Cu3Sb (Cmcm)
functional: r2SCAN
shear modulus: 31 GPa
Young's modulus: 84 GPa

cubic LiBaBO$_{3}$ (P2$_{1}$3, no. 198)
functional: r2SCAN
shear modulus: 19 GPa
Young's modulus: 52 GPa

Pd5Tl (C2/m)
functional: r2SCAN
shear modulus: 40 GPa
Young's modulus: 110 GPa

tetragonal TaW$_{2}$Au (P4/nmm, no. 129)
functional: r2SCAN
shear modulus: 97 GPa
Young's modulus: 258 GPa